First-principles data

Task: estimate the r2SCAN+rVV10//rev-vdW-DF2 result for the reaction Mo(C6H6)2* → Mo(cyclo[CCHCHCHCHCH])(C6H6)* + H* on Mo(110) (remark: the same calculation in rev-vdW-DF2 missed its lab check).
Answer: forward activation barrier from the adsorbed reactant 0.72 eV and apparent activation barrier, referenced to the gas-phase reactant -1.56 eV